Compound  Case  Method  Remark  Result
Si(100)-(2×1), with one H on each dimer atom  etch step (*Si)2(*SiH)SiF + HF(g) → (*Si)(*SiH)SiF2 + *SiH (HF breaking the Si-Si back bond), 1.18 nm² cell  ωB97M-V//r2SCAN+rVV10 with a CCSD(T) cluster correction  not checked against measurements  E_ads of the reactant prior to reaction (more negative = stronger binding) -0.34 eV; ΔE from the separated reactants to the product -0.79 eV
α-cristobalite SiO2(101) surface with 4.9 single silanols/nm²  etch step (*O)SiF3 + CH2F2(g) → *OCH2F + SiF4(g) (CH2F2 breaking the last Si-O back bond; once the site has reacted with 2 HF), lateral cell size: 1.63 nm²  HSE06-D3(BJ)//r2SCAN+rVV10  not checked against measurements  E_ads = E(surface + reactant) − E(surface) − E(reactant) -0.34 eV; relative energy of the separated products (separated reactants = 0) 0.04 eV; net energy change from separated reactants to separated products at the best site located -0.05 eV; E(adsorbed products) − E(separated reactants) -0.39 eV; desorption energy of the gas-phase product 0.42 eV
β-Si3N4(0001) (NH2: 6.0 nm⁻², NH: 6.0 nm⁻²)  etch step (*N)2(*NH)Si(OH) + HCOOH(g) → (*N)(*NH)Si(OCHO)(OH) + *NH (HCOOH breaking the Si-N back bond (to *N)), lateral cell size: 1.50 nm²  rev-vdW-DF2//r2SCAN+rVV10  not checked against measurements  E_ads = E(surface + reactant) − E(surface) − E(reactant) -0.66 eV; reaction energy ΔE_r (product relative to isolated reactants) 1.19 eV; ΔE_r for the best of the sites examined (separated reactants to product) 0.31 eV
Si(001)-(2×1) with H on the surrounding sites and one subsurface Ge atom right under the reaction site  reaction SiH2Cl2(g) → SiH2Cl* + Cl* (dissociative adsorption) at the two atoms of one dimer (bare Si and bare Si), 2.36 nm² simulation cell  rev-vdW-DF2//r2SCAN+rVV10  not checked against measurements  adsorption energy before reaction, E(adsorbed) − E(separated) -0.39 eV; ΔE_rxn from the separated reactants to the product -2.23 eV